| Crystal | Space group | Theory | Result |
|---|---|---|---|
| BaMn2Am2O7 | I4/mmm | r²SCAN+U | electrons per atom (filled shells, Ba 5p) 5.9; band centre from the Fermi level (filled shells, Ba 5p) -12.16 eV; electrons per atom (filled shells, Mn 3d) 4.9; band centre from the Fermi level (filled shells, Mn 3d) -4.41 eV; electrons per atom (filled shells, Am 6d) 1.2; band centre from the Fermi level (filled shells, Am 6d) -4.32 eV |
| ZrOF2 (zirconium oxydifluoride) | Pca2_1 | r²SCAN+rVV10 | electrons per atom (filled shells, Zr 4d) 1.6; band centre from the valence band top (filled shells, Zr 4d) -3.98 eV; electrons per atom (filled shells, O 2p) 4.9; band centre from the valence band top (filled shells, O 2p) -2.02 eV; electrons per atom (filled shells, F 2p) 5.5; band centre from the valence band top (filled shells, F 2p) -3.64 eV |
| C6H15BaO13P3 | P-1 | r²SCAN+rVV10 | electrons per atom (filled shells, Ba 5p) 6.0; band centre from the valence band top (filled shells, Ba 5p) -9.74 eV; electrons per atom (filled shells, H 1s) 0.4; band centre from the valence band top (filled shells, H 1s) -6.27 eV; electrons per atom (filled shells, C 2p) 3.0; band centre from the valence band top (filled shells, C 2p) -4.06 eV |
| CrNbMoO6 | C2/c | r²SCAN+U | electrons per atom (filled shells, O 2p) 4.9; band centre from the valence band top (filled shells, O 2p) -4.14 eV |
| Ti2Co3Ge | P6_3/mmc | r2SCAN meta-GGA | electrons per atom (filled shells, Ti 3d) 2.9; band centre from the Fermi level (filled shells, Ti 3d) -2.10 eV; electrons per atom (filled shells, Co 3d) 7.9; band centre from the Fermi level (filled shells, Co 3d) -2.04 eV; electrons per atom (filled shells, Ge 4s) 1.4; band centre from the Fermi level (filled shells, Ge 4s) -9.99 eV |
| CaRh3Si2 | P6/mmm | r2SCAN meta-GGA | electrons per atom (filled shells, Rh 4d) 8.5; band centre from the Fermi level (filled shells, Rh 4d) -2.85 eV; electrons per atom (filled shells, Si 3p) 2.7; band centre from the Fermi level (filled shells, Si 3p) -4.12 eV |
| LiAgRhF6 | P-31c | r2SCAN meta-GGA | electrons per atom (filled shells, Ag 4d) 9.6; band centre from the Fermi level (filled shells, Ag 4d) -1.70 eV; electrons per atom (filled shells, Rh 4d) 6.8; band centre from the Fermi level (filled shells, Rh 4d) -2.85 eV; electrons per atom (filled shells, F 2p) 5.6; band centre from the Fermi level (filled shells, F 2p) -4.39 eV |
| LaPdZn | Pnma | r2SCAN meta-GGA | electrons per atom (filled shells, La 5d) 2.4; band centre from the Fermi level (filled shells, La 5d) -2.20 eV; electrons per atom (filled shells, La 4f) 0.2; band centre from the Fermi level (filled shells, La 4f) -1.86 eV; electrons per atom (filled shells, Pd 4d) 9.3; band centre from the Fermi level (filled shells, Pd 4d) -3.31 eV |